Calculated properties

At the r2SCAN meta-GGA level, Cr1 Ga20 O48 Sc11 in P1, triclinic shows a volume of 10.7 Å³/atom.
According to r2SCAN meta-GGA, O6 Pa1 Sr3 in R3̄, rhombohedral has a volume of 17.9 Å³/atom.
According to r2SCAN meta-GGA, Ge7 N10 Sr1 in Pc, monoclinic has a volume of 13.9 Å³/atom.
At the DFT (PBEsol) level, C5 Nb5 Ti1 in Cm, monoclinic shows a volume of 11.8 Å³/atom.